{"formula": "breakdown of CCCHCO already adsorbed on ruthenium (10-11) into CHCC* and CO*", "xc": "harmonic transition-state theory on r²SCAN+rVV10//rev-vdW-DF2", "remark": "the same calculation in rev-vdW-DF2 missed its lab check on barriers", "base-10 logarithm of the forward reaction rate constant in s⁻¹ at 200 °C": 7.6, "base-10 logarithm of the forward reaction rate constant in s⁻¹ at 300 °C": 8.7, "base-10 logarithm of the forward reaction rate constant in s⁻¹ at 400 °C": 9.5, "log10 of the reverse rate constant in s⁻¹ at 300 °C, per site at unit coverages": -0.1}
{"formula": "the reaction MoF6* → MoF5* + F* on Mo(110) precovered with 10.7 F per nm²", "case": "1.12 nm² cell", "xc": "harmonic transition-state theory on optB88-vdW//rev-vdW-DF2", "remark": "the same calculation in rev-vdW-DF2 missed its lab check on clean surfaces' barriers; the layer rearranges into a higher form than its reference, and a lower one may exist; the layer has a lower arrangement that the search missed; DFT didn't follow the whole path; may be too fast, as any rise to the separated fragments isn't counted", "base-10 logarithm of the forward reaction rate constant in s⁻¹ at 200 °C": 8.8, "base-10 logarithm of the forward reaction rate constant in s⁻¹ at 300 °C": 9.3, "base-10 logarithm of the forward reaction rate constant in s⁻¹ at 400 °C": 9.7}